According to transition-state theory on HSE06-D3(BJ)//r2SCAN+rVV10, the etch step I2(g) → I (on its neighbour I) + I (on the site's own Ge), with the surface's Ge-I parted, which frees I2 (the first reaction of I2 near the Ge-Si back bond of (*Si)GeI3) on Si(111) whose top-layer Si atoms each carry one H (1.15 nm² surface cell) (remark: r2SCAN+rVV10 missed its lab check on barriers; another bond may react more easily) has a log10(rate/s⁻¹) per free site, from the gas at 1 Torr and 250 °C of -2.3, a log10(rate/s⁻¹) per free site, from the gas at 1 Torr and 600 °C of -0.4, a common logarithm of the elementary-step rate constant in s⁻¹ at 25 °C, referenced to the adsorbed state of -7.0, a common logarithm of the elementary-step rate constant in s⁻¹ at 250 °C, referenced to the adsorbed state of 1.4 and a common logarithm of the elementary-step rate constant in s⁻¹ at 600 °C, referenced to the adsorbed state of 5.9.
According to transition-state theory on ωB97M-V//r2SCAN+rVV10, the reaction O-Hf(NEtMe)3* + H2O → O-Hf(NEtMe)2(OH)* + HNEtMe (co-reactant's ligand exchange; following O-H* + Hf(NEtMe)4 → O-Hf(NEtMe)3* + HNEtMe; the grafted Hf is bonded to two O and one OH of the surface) on hydroxylated (001) surface of monoclinic HfO₂, bearing 7.6 bridging OH groups per square nanometre (1.06 nm² surface cell) (remark: r2SCAN+rVV10 missed its lab check on barriers; a higher saddle may lie on the way; the barrier may be largely the molecule's release from another site) has a log10(rate/s⁻¹) per free site from the gas at 1 Torr, 200 °C of 2.2, a log10(rate/s⁻¹) per free site from the gas at 1 Torr, 300 °C of 2.2, a log10(rate/s⁻¹) per free site from the gas at 1 Torr, 400 °C of 2.1, a log k (base 10, s⁻¹) referenced to the adsorbed state, T = 100 °C of 1.0, a log k (base 10, s⁻¹) referenced to the adsorbed state, T = 200 °C of 3.5 and a log k (base 10, s⁻¹) referenced to the adsorbed state, T = 300 °C of 5.1.
According to transition-state theory on HSE06-D3(BJ)//r2SCAN+rVV10 with a CCSD(T) cluster correction, the reaction H2Se(g) → SeH* + H* (dissociative adsorption) at two bonded surface atoms (bare Ge and bare Ge) on otherwise H-passivated Ge(110) surface (1.36 nm² surface cell) (remark: r2SCAN+rVV10 missed its lab check on barriers) has a log10(rate/s⁻¹) per free site from the gas at 1 Torr, 400 °C of 4.6, a log10(rate/s⁻¹) per free site from the gas at 1 Torr, 500 °C of 4.3, a log k (base 10, s⁻¹) referenced to the adsorbed state, T = 300 °C of 9.8, a log k (base 10, s⁻¹) referenced to the adsorbed state, T = 400 °C of 10.2 and a log k (base 10, s⁻¹) referenced to the adsorbed state, T = 500 °C of 10.5.
According to transition-state theory on RPBE//r2SCAN+rVV10, the reaction SiHCl3(g) → SiHCl2* + Cl* (dissociative adsorption) at the two atoms of one dimer (bare Si and bare Si) on hydrogen-covered Si(001)-(2×1) surface, apart from the reaction site, with one phosphorus atom in the nearest equivalent top-layer site that has no bond to the reaction site (no H bonded to P, surface unit cell of 2.36 nm²) (remark: r2SCAN+rVV10 missed its lab check on barriers) has a log10(rate/s⁻¹) per free site from the gas at 1 Torr, 400 °C of -2.5, a log10(rate/s⁻¹) per free site from the gas at 1 Torr, 600 °C of -1.6, a log10(rate/s⁻¹) per free site from the gas at 1 Torr, 800 °C of -1.0 and a log10(rate/s⁻¹) per free site from the gas at 1 Torr, 1000 °C of -0.5.
At the transition-state theory on RPBE//r2SCAN+rVV10 level, the etch step CF4(g) → CF3 (on 1 O) + F (on 1 Ga and 1 Zn) (CF4 breaking its C-F bond) on clean a-InGaZnO₄ surface (1.16 nm² surface cell) (remark: not checked against measurements; one patch of a glass that a learned potential made) shows a log10(r/s⁻¹) for barrier crossing per vacant site from the gas at 1 Torr and 25 °C of -37.0, a log10(r/s⁻¹) for barrier crossing per vacant site from the gas at 1 Torr and 250 °C of -20.1 and a log10(r/s⁻¹) for barrier crossing per vacant site from the gas at 1 Torr and 600 °C of -10.9.
According to transition-state theory on HSE06-D3(BJ)//r2SCAN+rVV10, the etch step *TiF2 + HF(g) → *TiF2-F + H (on 1 O) (HF splitting its H-F bond) on fluorinated rutile TiO2(110), with 5.2 terminal F and 5.2 bridging F per nm² (at a site where one Ti atom starts bonded to O at 1.86, O at 1.90, O at 1.90, O at 2.02, F at 1.97, F at 1.97 Å, 1.15 nm² cell) (remark: not checked against measurements; sensitive to the slab's thickness; the surface is metastable, as it has a lower form) has a log10(rate/s⁻¹) per free site, from the gas at 1 Torr and 25 °C of -14.4, a log10(rate/s⁻¹) per free site, from the gas at 1 Torr and 250 °C of -7.4, a log10(rate/s⁻¹) per free site, from the gas at 1 Torr and 600 °C of -3.6, a common logarithm of the elementary-step rate constant in s⁻¹ at 25 °C, referenced to the adsorbed state of -8.3 and a common logarithm of the elementary-step rate constant in s⁻¹ at 250 °C, referenced to the adsorbed state of 0.0.
According to transition-state theory on ωB97M-V//r2SCAN+rVV10 with a CCSD(T) cluster correction, the etch step (*O)3Si(CH3) + HF(g) → (*O)3SiF + CH4(g) (HF replacing CH3) on amorphous SiO2 with 4.1 Si-CH3 per nm² (starting geometry around one Si atom: Si-O bonds of 1.62, 1.64 and 1.67 Å, Si-C bond of 1.85 Å, in a cell of 1.45 nm²) (remark: r2SCAN+rVV10 missed its lab check on barriers; may include the release of crowding strain; one patch of a glass that a learned potential made; one site of one small amorphous model) has a log10(rate/s⁻¹) per free site, from the gas at 1 Torr and 25 °C of -25.3, a log10(rate/s⁻¹) per free site, from the gas at 1 Torr and 250 °C of -13.5, a log10(rate/s⁻¹) per free site, from the gas at 1 Torr and 600 °C of -7.2, a common logarithm of the elementary-step rate constant in s⁻¹ at 25 °C, referenced to the adsorbed state of -21.6, a common logarithm of the elementary-step rate constant in s⁻¹ at 250 °C, referenced to the adsorbed state of -7.4 and a common logarithm of the elementary-step rate constant in s⁻¹ at 600 °C, referenced to the adsorbed state of 0.1.
At the transition-state theory on HSE06-D3(BJ)//r2SCAN+rVV10 level, the etch step (*Ge)(*Si)GeCl2 + Cl2(g) → (*Si)GeCl3 + *GeCl (Cl2 breaking the Ge-Ge back bond; once the site has reacted with 1 Cl2) on (100)-oriented Si₀.₅Ge₀.₅ with a 2×1 surface whose dimer atoms each carry one Cl (at the Ge that starts bonded to Cl at 2.18, Cl at 2.27, Si at 2.44 and Ge at 2.52 Å, whose 2.52 Å bond breaks, 1.22 nm² cell) (remark: r2SCAN+rVV10 missed its lab check on barriers; a lower path may exist; includes the strain of a crowded layer; one random arrangement of the alloy) shows a log10(r/s⁻¹) for barrier crossing per vacant site from the gas at 1 Torr and 25 °C of -6.5, a log10(r/s⁻¹) for barrier crossing per vacant site from the gas at 1 Torr and 250 °C of -2.6 and a log10(r/s⁻¹) for barrier crossing per vacant site from the gas at 1 Torr and 600 °C of -0.4.
At the transition-state theory on r2SCAN+rVV10 level, the etch step ClF3(g) → ClF2 (near the surface, with no covalent bond to it) + F (on 1 S), where the ClF2 is held as an anion (ClF3 breaking its Cl-F bond) on monolayer WS2 (1.39 nm² surface cell) (remark: not checked against measurements) shows a log10(r/s⁻¹) for barrier crossing per vacant site from the gas at 1 Torr and 25 °C of 1.2, a log10(r/s⁻¹) for barrier crossing per vacant site from the gas at 1 Torr and 250 °C of 1.6, a log10(r/s⁻¹) for barrier crossing per vacant site from the gas at 1 Torr and 600 °C of 2.1, a decadic logarithm of the barrier-crossing rate constant in s⁻¹ from the adsorbed state at 25 °C of 6.7, a decadic logarithm of the barrier-crossing rate constant in s⁻¹ from the adsorbed state at 250 °C of 9.4 and a decadic logarithm of the barrier-crossing rate constant in s⁻¹ from the adsorbed state at 600 °C of 10.8.
At the transition-state theory on HSE06-D3(BJ)//r2SCAN+rVV10 level, the reaction In(CH3)3(g) + NH2* → NH(In(CH3)2)* + CH4(g) (exchange with a surface group; the two bonds swap partners) at a surface Ga atom on otherwise H-covered GaN(0001) (H on three top atoms in four, a neighbouring Ga bears H, 1.05 nm² cell) (remark: not checked against measurements; a higher saddle may lie on the way; the saddle covers only a later part of the step; the surface rearranged as it relaxed) shows a log10(rate/s⁻¹) per free site from the gas at 1 Torr, 900 °C of 4.4, a log10(rate/s⁻¹) per free site from the gas at 1 Torr, 1100 °C of 3.8, a log10 k_int (k_int in s⁻¹, from an intermediate) at 700 °C of 4.2, a log10 k_int (k_int in s⁻¹, from an intermediate) at 900 °C of 5.7 and a log10 k_int (k_int in s⁻¹, from an intermediate) at 1100 °C of 6.8.
At the transition-state theory on ωB97M-V//r2SCAN+rVV10 level, the reaction O-Hf(NEtMe)3* + H2O → O-Hf(NEtMe)2(OH)* + HNEtMe (co-reactant's ligand exchange; following O-H* + Hf(NEtMe)4 → O-Hf(NEtMe)3* + HNEtMe; the grafted Hf is bonded to one O and two OH of the surface) on hydroxylated (0001) surface of α-Al₂O₃ with a bridging OH density of 15.3 nm⁻² (1.37 nm² surface cell) (remark: r2SCAN+rVV10 missed its lab check on barriers) shows a log10(rate/s⁻¹) per free site from the gas at 1 Torr, 100 °C of -1.9, a log10(rate/s⁻¹) per free site from the gas at 1 Torr, 200 °C of -1.0, a log10(rate/s⁻¹) per free site from the gas at 1 Torr, 300 °C of -0.3, a log10(rate/s⁻¹) per free site from the gas at 1 Torr, 400 °C of 0.2, a log k (base 10, s⁻¹) referenced to the adsorbed state, T = 100 °C of 1.0 and a log k (base 10, s⁻¹) referenced to the adsorbed state, T = 200 °C of 3.5.
According to transition-state theory on HSE06-D3(BJ)//r2SCAN+rVV10, the reaction PH3(g) → PH2* + H* (dissociative adsorption) at the two atoms of one dimer (bare Ge and bare Ge) on clean Ge₀.₈₇₅Sn₀.₁₂₅(001)-(2×1) at the in-plane lattice constant of Ge (−1.9% strain) (2.56 nm² surface cell) (remark: r2SCAN+rVV10 missed its lab check on barriers; one random arrangement of the alloy) has a log10(rate/s⁻¹) per free site from the gas at 1 Torr, 300 °C of 3.1, a log10(rate/s⁻¹) per free site from the gas at 1 Torr, 400 °C of 2.9, a log10(rate/s⁻¹) per free site from the gas at 1 Torr, 500 °C of 2.9, a log k (base 10, s⁻¹) referenced to the adsorbed state, T = 300 °C of 4.4, a log k (base 10, s⁻¹) referenced to the adsorbed state, T = 400 °C of 5.6 and a log k (base 10, s⁻¹) referenced to the adsorbed state, T = 500 °C of 6.5.
At the transition-state theory on rev-vdW-DF2//r2SCAN+rVV10 level, the etch step SF6(g) → 3 F (each on 1 Si) + SF3 (near the surface, with no covalent bond to it), where the SF3 is held as a cation (SF6 breaking its S-F bond) on clean (111)-oriented CoSi₂ surface terminating in a silicon–cobalt–silicon triple layer (1.10 nm² surface cell) (remark: not checked against measurements) shows a log10(rate/s⁻¹) per free site, from the gas at 1 Torr and 25 °C of -0.9, a log10(rate/s⁻¹) per free site, from the gas at 1 Torr and 250 °C of 1.0, a log10(rate/s⁻¹) per free site, from the gas at 1 Torr and 600 °C of 2.3, a common logarithm of the elementary-step rate constant in s⁻¹ at 25 °C, referenced to the adsorbed state of 7.2 and a common logarithm of the elementary-step rate constant in s⁻¹ at 250 °C, referenced to the adsorbed state of 9.8.
According to transition-state theory on r2SCAN+rVV10, the etch step (*N)2(*NH)SiF + H2O(g) → (*N)2SiF(OH)···*NH2 (H2O adding across the Si-N back bond (to *NH)) on β-Si₃N₄(0001) surface with 6.0 OH groups and 6.0 NH groups per nm² (1.50 nm² surface cell) (remark: this method missed its lab check on barriers; the surface is metastable, as it has a lower form) has a log10(r/s⁻¹) for barrier crossing per vacant site from the gas at 1 Torr and 25 °C of -18.7, a log10(r/s⁻¹) for barrier crossing per vacant site from the gas at 1 Torr and 250 °C of -9.9, a log10(r/s⁻¹) for barrier crossing per vacant site from the gas at 1 Torr and 600 °C of -5.1, a decadic logarithm of the barrier-crossing rate constant in s⁻¹ from the adsorbed state at 25 °C of -17.5, a decadic logarithm of the barrier-crossing rate constant in s⁻¹ from the adsorbed state at 250 °C of -4.8 and a decadic logarithm of the barrier-crossing rate constant in s⁻¹ from the adsorbed state at 600 °C of 1.9.
At the transition-state theory on ωB97M-V//r2SCAN+rVV10 level, the ligand transfer F* + SiHCl(CH3)2 → Cl* + SiHF(CH3)2, which hands Cl to a top Zn atom (originally bonded to 5 F) on ZnF₂(110) (1.65 nm² surface cell) (remark: r2SCAN+rVV10 missed its lab check on barriers) shows a log10(rate/s⁻¹) per free site, from the gas at 1 Torr and 150 °C of 2.0, a log10(rate/s⁻¹) per free site, from the gas at 1 Torr and 250 °C of 1.7, a log10(rate/s⁻¹) per free site, from the gas at 1 Torr and 350 °C of 1.5, a common logarithm of the elementary-step rate constant in s⁻¹ at 150 °C, referenced to the adsorbed state of 2.6, a common logarithm of the elementary-step rate constant in s⁻¹ at 250 °C, referenced to the adsorbed state of 4.5 and a common logarithm of the elementary-step rate constant in s⁻¹ at 350 °C, referenced to the adsorbed state of 5.8.
According to transition-state theory on r2SCAN+rVV10, the etch step SF6(g) → F (on 1 Al) + SF5 (on 2 Ru), where the SF5 is held only through its F, with no bond from its S to the surface (SF6 breaking its S-F bond) on RuAl (110) surface, no adsorbates (1.00 nm² surface cell) (remark: not checked against measurements; r2SCAN+rVV10's magnetism here may be an artefact) has a log10(rate/s⁻¹) per free site, from the gas at 1 Torr and 25 °C of 3.7, a log10(rate/s⁻¹) per free site, from the gas at 1 Torr and 250 °C of 3.8, a log10(rate/s⁻¹) per free site, from the gas at 1 Torr and 600 °C of 4.1, a common logarithm of the elementary-step rate constant in s⁻¹ at 25 °C, referenced to the adsorbed state of 9.6 and a common logarithm of the elementary-step rate constant in s⁻¹ at 250 °C, referenced to the adsorbed state of 11.3.
At the transition-state theory on r2SCAN+rVV10 level, the reaction SiH2Cl2(g) → SiHCl2* + H* (dissociative adsorption) at the two atoms of one dimer (bare Si and bare Si) on clean Si₀.₂₅Ge₀.₇₅(001)-(2×1) at the in-plane lattice constant of Si (−3.0% strain) (2.36 nm² surface cell) (remark: this method missed its lab check on barriers; one random arrangement of the alloy) shows a log10(rate/s⁻¹) per free site from the gas at 1 Torr, 300 °C of 2.4, a log10(rate/s⁻¹) per free site from the gas at 1 Torr, 400 °C of 2.2, a log10(rate/s⁻¹) per free site from the gas at 1 Torr, 500 °C of 2.1, a log k (base 10, s⁻¹) referenced to the adsorbed state, T = 300 °C of 10.4, a log k (base 10, s⁻¹) referenced to the adsorbed state, T = 400 °C of 10.7 and a log k (base 10, s⁻¹) referenced to the adsorbed state, T = 500 °C of 10.8.
At the transition-state theory on ωB97M-V//r2SCAN+rVV10 level, the reaction N-AlCl2* + NH3 → N-AlCl(NH2)* + HCl (co-reactant's ligand exchange; following N-H* + AlCl3 → N-AlCl2* + HCl; the grafted Al is bonded to one N and two NH2 of the surface) on AlN(101̄0) with full NH₂ coverage of the surface Al sites and full H coverage of the surface N sites (one per site) (0.93 nm² surface cell) (remark: r2SCAN+rVV10 missed its lab check on barriers; a higher saddle may lie on the way; the products lie above the transition state) shows a log10(rate/s⁻¹) per free site from the gas at 1 Torr, 100 °C of -4.9, a log10(rate/s⁻¹) per free site from the gas at 1 Torr, 200 °C of -3.5, a log10(rate/s⁻¹) per free site from the gas at 1 Torr, 300 °C of -2.6, a log10(rate/s⁻¹) per free site from the gas at 1 Torr, 400 °C of -1.9, a log k (base 10, s⁻¹) referenced to the adsorbed state, T = 100 °C of -0.3 and a log k (base 10, s⁻¹) referenced to the adsorbed state, T = 200 °C of 2.3.